Crystal; Case; Method; Remark; Result
reaction Ru(cymene)(tmm)* → Ru(cyclo[C(C(CH3)2)CHCHC(CH3)CHCH])(tmm)* + H* on Ru(0001) precovered with 7.5 CO per nm²; 1.59 nm² cell, cymene: p-cymene, tmm: trimethylenemethane; harmonic transition-state theory on optB88-vdW//rev-vdW-DF2; "the same calculation in rev-vdW-DF2 missed its lab check on clean surfaces' barriers; the barrier may be far too high, as the path may not begin at the reactant's lowest pose; may be too fast, as any rise to the separated fragments isn't counted"; "log10 of the forward rate constant in s⁻¹ (200 °C) 2.1; log10 of the forward rate constant in s⁻¹ (300 °C) 3.9; log10 of the forward rate constant in s⁻¹ (400 °C) 5.2"
step in which adsorbed Ir(CH2CHCH2) and adsorbed O react to give adsorbed Ir(CH2CHCH) and adsorbed OH on Ir(100); -; harmonic transition-state theory on r2SCAN+rVV10//rev-vdW-DF2; the same calculation in rev-vdW-DF2 missed its lab check on barriers; "log10 of the forward rate constant in s⁻¹ (200 °C, per site at unit coverages) 6.3; log10 of the forward rate constant in s⁻¹ (300 °C, per site at unit coverages) 7.5; log10 of the forward rate constant in s⁻¹ (400 °C, per site at unit coverages) 8.2; log10 of the backward rate constant in s⁻¹ (300 °C, per site at unit coverages) 4.2"
*H2O2 → *OOH + *H on N(CH3)2*-precovered Mo(110), 4.5 N(CH3)2* nm⁻²; 1.12 nm² of surface per periodic cell; harmonic transition-state theory on r2SCAN+rVV10//rev-vdW-DF2; "the same calculation in rev-vdW-DF2 missed its lab check on clean surfaces' barriers; the path may rise further; only an estimate, as no saddle converged; further bonds break past the saddle"; "log10 of the forward rate constant in s⁻¹ (200 °C) 11.1; log10 of the forward rate constant in s⁻¹ (300 °C) 11.3; log10 of the forward rate constant in s⁻¹ (400 °C) 11.4; log10 of the backward rate constant in s⁻¹ (300 °C, per site at unit coverages) 8.2; log10 of the reaction probability per collision from the gas (300 °C, if the layer doesn't block it) -0.7"
surface reaction Rh(hfac)(CO)2* -> Rh(hfac)(CO)* + CO* over the (111) facet of Rh precovered with 11.4 Al per nm²; 1.57 nm² cell, hfac: hexafluoroacetylacetonate; harmonic transition-state theory on RPBE//rev-vdW-DF2; "the surface itself rearranges; it may split as it lands; the layer has a lower arrangement that the search missed; the search may have missed a lower arrangement of the layer; may be too fast, as any rise to the separated fragments isn't counted"; "log10 of the forward rate constant in s⁻¹ (200 °C) 6.6; log10 of the forward rate constant in s⁻¹ (300 °C) 7.6; log10 of the forward rate constant in s⁻¹ (400 °C) 8.4"
CH3C(CH3)NCCH3* → CH3C(CH2)NCCH3* + H* step on the (101) face of Al/Cu-terminated θ-CuAl2; -; harmonic transition-state theory on optB88-vdW//rev-vdW-DF2; the same calculation in rev-vdW-DF2 missed its lab check on barriers; "log10 of the forward rate constant in s⁻¹ (200 °C) 4.5; log10 of the forward rate constant in s⁻¹ (300 °C) 6.0; log10 of the forward rate constant in s⁻¹ (400 °C) 7.0; log10 of the backward rate constant in s⁻¹ (300 °C, per site at unit coverages) 6.7"
the reaction Ru(Me-amd)(CO)2* → Ru(CO)2* + Me-amd* on Al/Ru-terminated RuAl(110); Me-amd: N,N'-dimethylacetamidinate; harmonic transition-state theory on RPBE//rev-vdW-DF2; only an estimate, as no saddle converged; "log10 of the forward rate constant in s⁻¹ (200 °C) 4.8; log10 of the forward rate constant in s⁻¹ (300 °C) 6.2; log10 of the forward rate constant in s⁻¹ (400 °C) 7.2; log10 of the backward rate constant in s⁻¹ (300 °C, per site at unit coverages) 5.9"
reaction CoCp(CO)2* → Co(cyclo[CCHCHCHCH])(CO)2* + H* on Si-terminated CoSi2(111) precovered with 6.1 Co per nm²; 1.49 nm² of surface per periodic cell; harmonic transition-state theory on optB88-vdW//rev-vdW-DF2; "the same calculation in rev-vdW-DF2 missed its lab check on clean surfaces' barriers; an adsorbed state may be short-lived; it may split as it lands; may be too fast, as any rise to the separated fragments isn't counted"; "log10 of the forward rate constant in s⁻¹ (200 °C) 5.9; log10 of the forward rate constant in s⁻¹ (300 °C) 7.1; log10 of the forward rate constant in s⁻¹ (400 °C) 8.0"